DFT results

DFT-r2SCAN run on LiGaTeS (space group Cc) finished: distance to the next valence band = 0.31 eV
DFT-r2SCAN run on Pb2(IO3)(PO4) (space group P21/c) finished: distance to the next valence band = 0.00 eV